{"formula": "CuSnO2", "case": "isolated sheet, under an in-plane biaxial strain of +0.8%", "xc": "RPBE", "DOS within ~0.2 eV of EF [states/eV per atom]": 0.345, "strain energy per atom [meV atom⁻¹]": 1.466, "avg. in-plane σ2D (tension > 0) [N/m]": 0.721}
{"formula": "PdAuBi8", "sg": "No. 21", "case": "-1% isotropic strain within the (100) plane", "xc": "rev-vdW-DF2", "DOS within ~0.2 eV of EF [states/eV per atom]": 0.577}